First-principles data

Formula & Symmetry & System & Theory & Remark & Result \\
\hline
RuPtZnAl & F-43m & - & N12 & - & lowest optical phonon at the zone centre (negative if imaginary) 158.4 cm⁻¹ \\
CdHgZn2Se4 & P3m1 & P = 2 GPa & DFT (PBEsol) & without LO-TO splitting & top optical phonon 235 cm⁻¹ \\
In2AlN3 & P3m1 & under biaxial strain of -3% in the (0001) plane, other dimensions fixed & DFT (PBEsol) & - & energy relative to the unstrained cell 29.46 meV/atom; mean in-plane stress, positive in tension -11.93 GPa \\
Li2InAlTe4 & I-4 & - & PET-MAD-S 1.6+D3(BJ) (machine-learned potential) & - & bulk modulus 28 GPa \\